Computed values

We ran r²SCAN on ZnCoS2 (I-42d, No. 122) (temperature: 300) and found that its four-phonon contribution to the total scattering rate of heat-carrying phonons at room temperature (BTE, r2SCAN) is 16.8 % and its phonon mean free path at 50% cumulative lattice thermal conductivity at room temperature (BTE, r2SCAN) is 345.6 nm.